Calculated properties

| Formula | Space group | System | Method | Displacement of Ti from the lattice site [Å] |
|---|---|---|---|---|
| cubic AlP | - | point defect Ti_{Al}, in the q = +1 charge state | r2SCAN | 0.01 |
| wurtzite OZn | #186 | point defect Ti_{Zn}, in the q = +2 charge state | r2SCAN | 0.01 |